First-principles data

Task: estimate the PBE result for monoclinic Cs2NaAsO4 (P2_1/m, monoclinic).
Answer: magnetic moment per atom 0.00 Bohr magnetons per atom

Task: estimate the PET-MAD, harmonic (on a structure that the potential relaxed and DFT didn't) result for MgCuAs (P4mm).
Answer: lowest Γ-point optical phonon frequency from a machine-learned potential (negative if imaginary) 23 1/cm, maximum phonon frequency at Γ from a machine-learned interatomic potential (no NAC) 290 1/cm, minimum phonon frequency over cell-doubling q-points with a machine-learned interatomic potential (negative values denote imaginary frequencies) -5 1/cm and phonon ω_max (MLIP) 296 1/cm